Simulation summary

compound  space group  system  functional  remark  result
diamond cubic Si  Fd-3m  interstitial Ti, in its lowest form at each charge  HSE  -  P_min (q = +2, E_F at VBM), lowest principal value of the elastic dipole tensor P_ij (P > 0 for expansion) 6.5 eV; middle eigenvalue of the elastic dipole tensor, charge state +2, E_F at the valence band maximum (positive for lattice expansion) 6.5 eV; highest elastic dipole principal value for the defect with charge +2, Fermi level at the top of the valence band (expansion positive) 7.1 eV
α-quartz SiO2  P3221  C_Si–Cu_i pair, charge +2, spin 1/2, about C1 symmetry, nucleus: Cu with 3 O at 1.80 to 2.14 Å and 1 Si at 2.61 Å, part of the defect and with the most spin  DD-PBE0 on HSE06 geometries  transition-metal guests' couplings missed their lab check; much of the isotropic part may be the PAW potential's error; the orbital term is left out, and may be large  Fermi contact contribution to the ⁶³Cu hyperfine coupling 404 MHz
a-Si3N4 surface model with 4.3 NH2 sites and 4.3 NH sites per nm²  -  etch step (*N)SiF3 + HF(g) + NH3(g) → *NH + NH3(g) + SiF4(g) (HF breaking the last Si-N back bond, with NH3 as the proton's relay; once the site has reacted with 2 HF; the site also has a dative bond to *NH2), at the Si that starts bonded to F at 1.61, F at 1.61, F at 1.63, N at 1.73 and N at 2.15 Å, whose 1.73 Å bond breaks, 1.16 nm² cell  rev-vdW-DF2//r2SCAN+rVV10  r2SCAN+rVV10 missed its lab check on barriers; a higher saddle may lie on the way; its edge-sharing tetrahedra may be unusually reactive; one patch of a glass that a learned potential made; one site of one small amorphous model; the surface is metastable, as it has a lower form  forward barrier from the adsorbed state 1.06 eV; transition-state energy relative to the separated reactants -0.27 eV
aqueous cleavage of the Si-Si bond of SiH2-SiH2 in the ring SiH2(SiH2)3 (a cluster model of amorphous silicon) by water  -  3 further explicit waters, in pure water, direct path with no adduct  ωB97M-V/SMD//B3LYP-D4  this method missed its lab check  gas-phase electronic energy term in the Gibbs free energy barrier ΔG‡ at 25 °C 173.7 kJ mol⁻¹; contribution of implicit solvation to the free energy of activation at 25 °C -121.3 kJ mol⁻¹; ZPE contribution to ΔG‡ at 25 °C -1.9 kJ mol⁻¹; thermal enthalpy term in the activation free energy at 25 °C 0.8 kJ mol⁻¹; entropic contribution (−TΔS‡) to the Gibbs free energy of activation at 25 °C 37.8 kJ mol⁻¹
an isolated pair of neutral Ni and Kr atoms  -  lowest electronic state found, relative to the separate atoms  scalar-relativistic Hartree-Fock  not checked against measurements  V(r = 0.25 Å) 10287.3 eV; V(r = 0.3 Å) 6803.3 eV; V(r = 0.35 Å) 4490.8 eV; V(r = 0.4 Å) 3089.5 eV; V(r = 0.45 Å) 2217.5 eV; V(r = 0.5 Å) 1627.4 eV
Ir(CH3C(O)CC(CH3)O)(C2H4)2/Ir(211)  -  -  rev-vdW-DF2  this method missed its lab check  E_f (vs. Ir(s), CH4(g), H2O(g), H2(g)) 6.43 eV
single Li interstitial in amorphous SiOₓ, x = 1.75  -  charge +1, Fermi level at mid-gap, mean over cells' lowest sites  r²SCAN  not checked against measurements; the glass is a bond-switching model  E_sol vs. bulk Li -1.03 eV; solution energy relative to a free Li atom -2.61 eV
3C-SiC  -  N_i defect, 3C polytype, charge 0, spin 1/2, about C2v symmetry, nucleus: N with 1 C at 1.38 Å and 2 Si at 1.70 Å, part of the defect, 1.38 Å from the atom with the most spin  HSE  -  isotropic hyperfine parameter A_iso of ¹⁴N -2.41 MHz; ¹⁴N dipolar HFCC A_dip (A∥ = A_iso + 2A_dip) 4.33 MHz; ¹⁴N NQCC -4.32 MHz; η_EFG 0.31; Voronoi atomic spin population ρ 0.068 electrons; net p-electron spin within the atom's projector augmented-wave sphere 0.039 electrons
Si(NH3) + F⁻ channel of DEA to gaseous SiF(NH3)  -  -  CCSD(T)//ωB97X-D3(BJ)  not checked against measurements  thermochemical reaction threshold ΔE(0 K) 2.51 eV
tetragonal strontium nickel antimonide (SrNi2Sb2)  I4/mmm  r2SCAN structure  PBEsol + Boltzmann transport with a constant relaxation time  the same calculation in r2SCAN missed its lab check on Hall coefficients for a constant mean free path  ordinary Hall effect (OHE) coefficient in a weak a-axis magnetic field at 295 K (negative for electrons) 2.58 ×10⁻¹⁰ m³/C; low-field ordinary Hall coefficient R_H at 295 K for B ∥ c -0.418 ×10⁻¹⁰ m³/C; ordinary ⟨R_H⟩ (295 K, B → 0, orientation average) 1.58 ×10⁻¹⁰ m³/C
W(110) (clean surface)  -  (cyclopentadienyl)trimethoxohafnium adsorbed on a full inhibitor layer of butanethiol (bound by BuSH → C4H9* + S* + ½ H2; 2.7 per nm²), 1.48 nm² cell  r2SCAN+rVV10  -  smallest separation between an Hf atom of the molecule and an H atom of an inhibitor 3.15 angstrom; vertical position of the precursor's Hf atom relative to the topmost non-hydrogen atom of the unperturbed layer, positive above 1.5 angstrom; adsorbate net charge from Bader analysis -0.02 e
A-La2O3  -  Ru_i defect, with the pure elements as reservoirs  r2SCAN with HSE06 band edges  a lower state may be missing; not checked against measurements  defect formation energy E^f for a mid-gap Fermi level 3.24 eV; lowest-formation-energy charge state at midgap 2 e
hexagonal tantalum aluminum carbide (Ta2AlC)  P63/mmc  H interstitial migration, no tunneling, in the slowest direction, along [001]  RPBE + harmonic transition-state theory on rescaled r2SCAN geometries and vibrations  not checked against measurements  log₁₀ D (D in m²/s) at 100 °C -39.7; log₁₀ D (D in m²/s) at 400 °C -24.2; log₁₀ D (D in m²/s) at 800 °C -17.1; activation energy for diffusion from the Arrhenius slope at 400 °C 2.56 eV; log₁₀ of the diffusivity prefactor in m²/s at 400 °C -5.1
wurtzite AlN with Dy on 8.33% of the cation sites  -  stress-free, one quasi-random Al44Dy4N48 cell  r2SCAN+rVV10  -  longitudinal wave velocity along the c axis at constant electric displacement 9.55 km/s
a-Al2O3 with a surface OH coverage of 7.2 per nm²  -  inhibitor layer of pyrrole (bound by pyrrole + OH* → C4H4N* + H2O), 1.11 nm² cell, 0.9 molecules per nm²  r2SCAN+rVV10  one patch of a glass that a learned potential made; sensitive to the site; the slab has a lower form; this layer may not form  slab E_HOMO (vacuum level = 0) -5.04 eV; slab CBM position on the absolute (vacuum) energy scale -2.47 eV
monoclinic ZrO2  P21/c  interstitial F next to interstitial H, charge +1, C1 symmetry, local vibrational mode: the 2nd highest of 2, a bend or wag of H across its bond to O  HSE06 at r2SCAN's lattice  -  ν_harm 925 cm^-1
Pca2₁ HfO2 with Y on 6.25% and Ta on 6.25% of the cation sites  -  stress-free, one quasi-random Hf28Y2Ta2O64 cell, uniform polarization reversal with the polar and spacer layers swapping roles  GGA-PBEsol  the same calculation in r2SCAN+rVV10 missed its lab check; another path to the same state is lower; real films switch at far lower fields  ideal coercive field from the steepest point of the switching energy profile, forward 15.0 MV/cm; intrinsic E_c from the steepest slope of the path (backward) 14.9 MV/cm
amorphous HfO2  -  one N2 molecule, at one cell's lowest site, centred 1.79 Å from the nearest atom of the undisturbed glass, closest contact N to O 2.26 Å  r2SCAN+rVV10  not checked against measurements; a learned potential made the glass; bonds of the glass change; for the intact gas, which may also react with the glass  E(host + dissolved gas) − E(host) − E(free gas) 1.86 eV; ZPE correction to E_sol 0.10 eV
the reaction cyclo[C(C)CCHCHCHCH]* → CCHCHCHCHCC* on Mo(110)  -  -  optB88-vdW//rev-vdW-DF2  the same calculation in rev-vdW-DF2 missed its lab check  activation energy (E_a) relative to the adsorbed reactant state 0.97 eV
ZB InP  -  O_P defect, charge -1, no free-carrier scattering, 1e20 defects/cm³  r2SCAN + T-matrix and Boltzmann transport  this method missed its lab check on dopants that give free carriers; the defect's scattering is probably a little low  κ_lat(200 K) 40.5 W m⁻¹ K⁻¹; κ_lat(400 K) 22.4 W m⁻¹ K⁻¹; κ_lat(600 K) 15.3 W m⁻¹ K⁻¹
fluorinated β-Ga2O3(010), with 2.9 terminal F and 8.7 bridging F per nm²  -  surface Ga atom (bonded to 2 F and 3 O; 1.6 Å below the surface's top heavy atom; one of 4 alike)  r2SCAN+rVV10  the surface is metastable, as it has a lower form  minimum Ga–F bond length 1.74 angstrom; maximum Ga–F bond length 1.99 angstrom; minimum Ga–O bond length 1.87 angstrom; maximum Ga–O bond length 2.04 angstrom
amorphous InGaZnO4 generated with a cooling rate of 3 K/ps  -  Ga atom (bonded to 4 O; 2.98 Å from the defect) at interstitial H (charge +1; as a hydroxyl; nearest metals Zn at 2.4 Å, In at 2.7 Å, Zn at 2.9 Å, Ga at 3.0 Å and Zn at 3.0 Å)  r²SCAN  such values missed their lab check; a learned potential made the glass; includes a lasting rearrangement of the glass  C_Q (e²qQ/h) of ⁷¹Ga -23.2 MHz; quadrupolar asymmetry 0.86
polar o-phase (Pca21) Hf0.5Zr0.5O2 (001) film with 3 layers of metal ions and vacuum on both sides  -  polar axis c, Hf and Zr in alternate planes, with 1 × (F⁻ added on the positive face and O replaced by F on the negative face) per 26 Å² cell  r2SCAN+rVV10  not checked against measurements  ratio of mid-film to bulk polar displacement along the bulk polar direction 114 %; in-plane polar displacement of cations relative to anions at the film centre (magnitude) 0.034 angstrom; polar displacement of cations relative to anions at the film center, toward the positive surface 0.330 angstrom
an isolated pair of neutral Mo and Sn atoms  -  lowest electronic state found, head-on collision, by centre-of-mass energy  scalar-relativistic MP2  not checked against measurements; less sure, as one determinant describes the pair poorly  internuclear separation at closest approach for E = 30 eV 1.509 angstrom
(100) face of β-ZrF4  -  ligand transfer F* + BCl3 → Cl* + BFCl2, which hands Cl to a top Zr atom (originally bonded to 6 F; already with 2 Cl in place of as many F), 1.54 nm² cell  r2SCAN+rVV10  not checked against measurements  E_ads before reaction (negative = bound) -0.53 eV; reaction energy before product desorption, relative to the separated reactants 0.27 eV
wurtzite GaN  -  Ge_N defect, charge +2, spin 3/2, about C3v symmetry, nucleus: N with 4 Ga at 1.90 to 1.97 Å, 3.25 Å from the atom with the most spin, mean of 6 alike  PBEsol on HSE06 geometries  -  isotropic hyperfine parameter A_iso of ¹⁴N 2.86 MHz; ¹⁴N dipolar HFCC A_dip (A∥ = A_iso + 2A_dip) 1.48 MHz; ¹⁴N NQCC 0.42 MHz; Voronoi atomic spin population ρ 0.086 electrons
bare Ru(0001) slab  -  C atom (bonded to H, 2 C and Ru; one of 3 alike) of intact adsorbed (2,4-dimethylpentadienyl)(ethylcyclopentadienyl)ruthenium, coverage 0.99 per nm²  RPBE ΔSCF on r2SCAN+rVV10 geometries  its lab check passed, but had no case like this; partly dissociated, with a bond stretched by over 18%  C 1s core-level binding energy (CLBE, Fermi-level reference, aligned to one measured peak) 284.59 eV
gas-phase reaction HfCl4(py) → HfCl4 + pyridine  -  py: pyridine  a collision-limit estimate on PBE0-D3(BJ)  not checked against measurements  log10 of the upper limit to the high-pressure-limit rate constant (s⁻¹) at 200 °C 7.6; log10 of the upper limit to the high-pressure-limit rate constant (s⁻¹) at 300 °C 9.4; log10 of the upper limit to the high-pressure-limit rate constant (s⁻¹) at 400 °C 10.6
transfer of one hydrogen atom from CH3C(CH3)NC* to the surface, leaving CH3C(CH2)NC*, on Ni/Si-terminated NiSi(111) with Si preadsorbed at an areal density of 13.0 nm⁻²  -  1.16 nm² cell  optB88-vdW//rev-vdW-DF2  the same calculation in rev-vdW-DF2 missed its lab check on clean surfaces' barriers  activation energy (E_a) relative to the adsorbed reactant state 0.79 eV; ΔE_TS relative to the clean surface (gas-phase reference for both) -0.04 eV
w-GaN:Y with Y at 16.7% of cation sites  -  (0001) film at +1% biaxial strain, one quasi-random Ga40Y8N48 cell, lowest unconstrained path found for polarization reversal in 48 formula units  r²SCAN  not checked against measurements  switching barrier E_b 81.8 meV per formula unit
gas-phase reaction NiBr2 + H2 → NiHBr + HBr  -  -  ωB97M(2)//PBE0-D3(BJ)  not checked against measurements; the saddle lies below the separated products; oxidative addition wasn't searched  ΔH‡ (298 K), one step, relative to separated reactants 126.1 kJ mol⁻¹
interstitial H in the stack Mo(110)/amorphous Al2O3/Mo(110), with 6.2 additional O/nm²  -  3.3 Å inside the electrode from interface 1, 8.9×10¹³ per cm²  HSE  one site in one model; not checked against measurements  defect formation energy for electrons exchanged with the electrode Fermi level, with respect to H2 molecules 0.35 eV